Computed values

| crystal | symmetry | theory | volume per atom [Å^3/atom] |
|---|---|---|---|
| B2 rhodium aluminide | Pm-3m, no. 221 | GGA-PBE | 14 |